DFT results

harmonic transition-state theory on r²SCAN+rVV10//rev-vdW-DF2 run on reaction Ru(cymene)(chd)* → Ru(chd)* + cymene* on Ru(10-15) precovered with 5.9 O per nm², 1.69 nm² cell, chd: 1,3-cyclohexadiene, cymene: p-cymene (remark: the same calculation in rev-vdW-DF2 missed its lab check on clean surfaces' barriers; the barrier may be far too high, as the path may not begin at the reactant's lowest pose; the layer rearranges into a higher form than its reference, and a lower one may exist; the search may have missed a lower arrangement of the layer; the path may rise further; only an estimate, as no saddle converged; may be too fast, as any rise to the separated fragments isn't counted) finished: log10 of the reaction probability per collision from the gas (300 °C, if the layer doesn't block it) = 0.0